Simulation summary

According to AFQMC on the volume (against r2SCAN+rVV10), Cs4SnTe4 [I-42m] has a correction by AFQMC to the volume of -0.5 %.